HSE run on krieselite (Al2GeO4F2), H_i finished: (1−/1+) CTL above the VBM = 4.98 eV, (1−/1+) CTL below the CBM = 1.49 eV
r2SCAN with HSE06 band edges run on monoclinic yttrium selenide fluoride (YSeF) (space group P21/m), F_i, under the most favorable growth conditions for the defect (remark: further charges may be stable) finished: charge-state +1 formation energy (E_F at the VB maximum) = 1.30 eV, charge-state -1 formation energy (E_F at the VB maximum) = 2.75 eV
r²SCAN run on (013)-oriented orthorhombic BaAu2P4 surface (space group Fddd), P termination above P and BaAu2 finished: γ_surf = 0.6 J m-2
HSE run on beta-Ga2O3 (space group C2/m), In on Ga's site next to interstitial H finished: binding energy E_b (isolated defects minus complex) for Fermi level at the host's own trapped hole's level = 0.04 eV, binding energy E_b (isolated defects minus complex) for E_F = E_v + E_g/2 = 0.04 eV, binding energy E_b (isolated defects minus complex) for n-type limit, E_F = E_c = 0.04 eV, binding energy E_b (isolated defects minus complex) for neutral pair from neutral constituents = 0.04 eV
r2SCAN+rVV10 run on tetragonal gadolinium oxide bromide (GdOBr) (space group P4/nmm), (001) surface, Br termination above Gd finished: shift of the outer Br atoms toward the vacuum, relative to the slab midplane = 0.04 Å
r2SCAN+rVV10 run on (110)-oriented monoclinic K3BAs2 surface (space group C2/c), As termination above K, from the bulk band edges finished: electron affinity (EA) = 1.9 eV
r2SCAN+rVV10 with HSE06 band edges run on monoclinic Zn2Sn2As3P (space group C2), V_Sn, under the most favorable growth conditions for the defect finished: charge-state -4 formation energy (E_F at the VB maximum) = 6.56 eV
r2SCAN+rVV10 run on EuYbH2I2 (space group P4mm) finished: exfoliation energy normalised by in-plane area = 16.8 meV Å⁻², E_exf per atom = 46 meV/atom, vacuum level difference between the two sides of the monolayer = 0.02 eV
r2SCAN+rVV10 with HSE06 band edges run on rhombohedral CdIn4As4S (space group R3m), Sn_In, under growth conditions most conducive to the defect, on the 3a site at (0, 0, 0.6) (remark: Its formation energy is below zero at every Fermi level, so either the crystal takes up this defect in bulk, or a competing phase that would limit it isn't listed) finished: ΔH_f (E_F = E_VBM + E_g/2) = -0.43 eV
r2SCAN with HSE06 band edges run on tetragonal aluminium sulphide, S_Al, Wyckoff position 16h (0, 0.02, 0.67) finished: number of unpaired electrons (q = +1) = 0.00, number of unpaired electrons (q = 0) = 1, number of unpaired electrons (q = -1) = 0.00
r2SCAN with HSE06 band edges run on monoclinic Sr2P2S6 (space group P21/c), F_S, 4e site at (0.09, 0.2, 0.94), most favorable growth conditions for the defect (remark: further charges may be stable) finished: charge-state +1 formation energy (E_F at the VB maximum) = -0.47 eV, charge-state -1 formation energy (E_F at the VB maximum) = 3.48 eV
HSE run on (010)-oriented orthorhombic Bi3TaO7 surface (space group C2221), O (out of 4 O) termination above 2 Bi, 3 O (out of 4 O) and 2 O, from the bulk band edges finished: valence band maximum below the vacuum level = 5.5 eV
r²SCAN run on Ca2AuZn (space group Amm2), (011) surface, ending in Ca over Zn finished: workfunction = 2.5 eV
DD-RSH-CAM run on trigonal Mg2ZnP2 (space group P3m1), Zn_P, 1a site at (0, 0, 0.61) (remark: further charges may be stable) finished: (1+/3+) CTL above the VBM = 0.59 eV, (1+/3+) CTL below the CBM = 1.17 eV, (0/1+) CTL above the VBM = 0.99 eV, (0/1+) CTL below the CBM = 0.77 eV, (1−/0) CTL above the VBM = 1.12 eV, (1−/0) CTL below the CBM = 0.64 eV
HSE run on CuFe0.5B0.5S2 (space group I-42d), random-alloy phase finished: theoretical electronic band gap = 1.5 eV
r²SCAN run on (001)-oriented orthorhombic La2CrN4 surface (space group Pnma), La termination above 2 N finished: isotropic part of the surface stress tensor (positive for tension) = 0.3 N/m
r²SCAN run on (001)-oriented triclinic Bi4Ru2O11 surface (space group P-1), a half-occupied layer of O termination above O, from the bulk band edges finished: electron affinity (EA) = 5.3 eV
r2SCAN+rVV10 run on (010)-oriented orthorhombic caesium calcium iodide surface, a half-occupied layer of CsI termination above I, from the bulk band edges finished: valence band maximum below the vacuum level = 6.0 eV
HSE run on α-quartz GeO2 (space group P3121), F on O's site next to F on O's site finished: binding energy E_b (isolated defects minus complex) for (F_O–F_O)^{2+} from F_O^{1+} + F_O^{1+} = -0.36 eV, binding energy E_b (isolated defects minus complex) for (F_O–F_O)^{0} from F_O^{1-} + F_O^{1+} = 1.85 eV, binding energy E_b (isolated defects minus complex) for (F_O–F_O)^{2-} from F_O^{1-} + F_O^{1-} = -0.38 eV
r²SCAN run on (100)-oriented cubic Ga4As3N surface (space group P-43m), a half-occupied layer of As termination above 2 Ga finished: isotropic part of the surface stress tensor (positive for tension) = 1.1 N/m
r²SCAN run on (101)-oriented tetragonal Mn3Co4Ga surface (space group I4/mmm), Co termination above Mn, Co and Mn finished: workfunction = 4.3 eV
r²SCAN run on monoclinic CsRb3KHg (space group P21/m) finished: mean atomic volume = 75 Å^3/atom
HSE run on magnesia (MgO), Ti_Mg-V_O (remark: Ti_Mg–v_O(+4) may not be converged) finished: binding energy E_b (isolated defects minus complex) for p-type limit, E_F = E_v = -1.92 eV
HSE run on alpha-Al2O3 (space group R-3c), Ga on Al's site next to N on O's site finished: binding energy E_b (isolated defects minus complex) for (Ga_Al–N_O)^{3+} from Ga_Al^{0} + N_O^{3+} = 0.22 eV, binding energy E_b (isolated defects minus complex) for (Ga_Al–N_O)^{2+} from Ga_Al^{0} + N_O^{2+} = 0.21 eV, binding energy E_b (isolated defects minus complex) for (Ga_Al–N_O)^{1+} from Ga_Al^{0} + N_O^{1+} = 0.14 eV, binding energy E_b (isolated defects minus complex) for (Ga_Al–N_O)^{0} from Ga_Al^{0} + N_O^{0} = 0.11 eV, binding energy E_b (isolated defects minus complex) for (Ga_Al–N_O)^{1-} from Ga_Al^{0} + N_O^{1-} = 0.33 eV
r2SCAN with HSE06 band edges run on monoclinic Na5Hf2F13 (space group C2/m), Mg_Na, 4i position, fractional coordinates 0.16, 0, 0.43 (remark: further charges may be stable) finished: 0–0 transition energy for hole capture starting from charge state 0 = 6.92 eV, relaxation energy E_rel (hole capture, initial charge 0) = 1.51 eV, mean energy of the phonons coupled to hole capture by a centre of charge 0 = 56 meV, lower bound to the Huang-Rhys S factor for hole capture at a centre in charge state 0 = 26.8, classical NMP hole-capture barrier (initial charge state 0) = 4.82 eV, peak photon energy emitted if hole capture by the 0 charge state is radiative = 5.40 eV
r2SCAN+rVV10 with HSE06 band edges run on orthorhombic InAl4Sb5 (space group Imm2), Sb_Al, Wyckoff position 4d (0, 0.2, 0.0), growth conditions most favorable for the defect (remark: further charges may be stable) finished: ΔH_f (E_F = E_VBM + E_g/2) = 1.50 eV
r²SCAN run on (0001)-oriented shandite-type Co3InSnS2 surface, In termination above S and, on the other side, S termination above Co3Sn finished: mean E_surf = 0.98 J m-2, tensile surface stress averaged over both faces and all in-plane directions = 0.9 N/m
r2SCAN with HSE06 band edges run on AgCuHgSiS4 (space group I-4), Cu vacancy, in the growth that favours it most finished: ΔH_f (E_F = E_VBM + E_g/2) = 0.30 eV
r²SCAN run on diamond-cubic Ge (space group Fd-3m), Ga on Ge's site next to Ga on Ge's site finished: lowest obtained energy ΔE_min at 4.01 Å defect spacing and charge -2, measured from the closest-pair configuration = -0.28 eV, lowest obtained energy ΔE_min at 4.71 Å defect spacing and charge -2, measured from the closest-pair configuration = -0.34 eV, lowest obtained energy ΔE_min at 5.68 Å defect spacing and charge -2, measured from the closest-pair configuration = -0.36 eV
r2SCAN+rVV10 with HSE06 band edges run on tetragonal GaAlSb2 (space group I-42d), Sb_Al (remark: further charges may be stable) finished: (1+/2+) CTL above the VBM = 0.36 eV, (1+/2+) CTL below the CBM = 1.05 eV, (0/1+) CTL above the VBM = 0.84 eV, (0/1+) CTL below the CBM = 0.58 eV, (2−/0) CTL above the VBM = 1.26 eV, (2−/0) CTL below the CBM = 0.15 eV
r2SCAN with HSE06 band edges run on CaGa2O4 (space group P21/c), N on O's site, site 4e at 0.14 0.74 0.07 finished: PL band width W(300 K) for hole capture by the -1 state = 0.65 eV
r2SCAN with HSE06 band edges run on Ca6SnO8 (space group Fm-3m), F on O's site, site 24e at 0.22 0 0, in the growth that favours it most finished: charge-state +1 formation energy (E_F at the VB maximum) = -2.39 eV, charge-state -1 formation energy (E_F at the VB maximum) = 5.92 eV